Computed values

GGA-PBE run on CsAsI4 (Cmcm) finished: V/N = 48.5 Å³ per atom
r2SCAN+rVV10 run on Li6SiO4Cl2 (F-43m, No. 216) finished: EFG asymmetry parameter η at Li = 0.21, ⁷Li QCC = 0.418 MHz
r²SCAN run on Ba3Ho4O9 (R-3c, No. 167) finished: ΔHf = -3.54 eV atom⁻¹
r2SCAN+rVV10 run on Tl2I4O3 (P-1) finished: ΔHf = -0.45 eV atom⁻¹
r²SCAN run on W2MoMn3B4 (Amm2, No. 38) finished: mass per unit volume = 10.87 g/cc, E_hull (compound itself excluded from the hull) = 18 meV per atom, cohesive energy of the solid = 6.02 eV atom⁻¹, DOS at EF = 0.30 per eV per atom
r²SCAN run on CaRhBe4Ge2 (P4/mmm, No. 123) finished: ΔHf = -0.18 eV atom⁻¹
r²SCAN run on ThRe2Si2 (Imma, No. 74) finished: magnetization M = 0.00 μ_B/atom
r²SCAN run on LiPdAl2 (Fm-3m, No. 225) finished: ΔHf = -0.65 eV atom⁻¹